Calculated properties

[RPBE on rescaled r2SCAN geometries] Ru (P63/mmc), B-H pair (interstitial B and interstitial H), 96-site supercell, 2.33 Å apart, sharing 3 host neighbours, B beside 6 Ru, H beside 6 Ru (remark: not checked against measurements): binding energy (positive for attraction) = -0.073 eV
[PBEsol on rescaled r2SCAN geometries] molybdenum (Im-3m), Ti_Mo-B_i pair, 108-atom host supercell (remark: not checked against measurements; the interaction reaches far, so further shells and periodic images may matter): E_b of the most stable configuration found (E_b > 0 for attraction) = 0.084 eV
[RPBE on rescaled r2SCAN geometries] copper (Fm-3m), Al_Cu–Co_Cu defect pair, separated by 4.38 Å, their lattice sites by 4.37 Å, 2 host atoms adjacent to both, 108-site supercell (remark: the same calculation in r2SCAN missed its lab check on indium's pairs in Cu and Ag): binding energy (positive for attraction) = 0.027 eV
[RPBE on rescaled r2SCAN geometries] cobalt (Fm-3m), interstitial C paired with interstitial H, 108-site supercell, pair separation 3.56 Å, 1 common host neighbor, C coordinated by 6 Co and H by 6 Co (remark: not checked against measurements): binding energy (positive for attraction) = 0.022 eV
[PBEsol on rescaled r2SCAN geometries] NiSi (Pnma), N-N pair (N off-centre on a vacant Ni site), MnP type structure, 96-site supercell, 2.60 Å apart, on lattice sites 2.65 Å apart, sharing no host neighbours, one N beside 3 Si, one N beside 3 Si and 1 Ni (remark: not checked against measurements; may include binding to the vacancy beside N; the interaction reaches far, so further shells and periodic images may matter): binding energy (positive for attraction) = 1.554 eV
[RPBE on rescaled r2SCAN geometries] rhodium metal (Fm-3m), F-O complex (off-center substitutional F at the Rh site, interstitial O), supercell: 108 sites, separation: 2.22 Å, shared host neighbors: none, Rh neighbors: 3 for F, 3 for O (remark: not checked against measurements; may include binding to the vacancy beside F; the interaction reaches far, so further shells and periodic images may matter): binding energy (positive for attraction) = 1.179 eV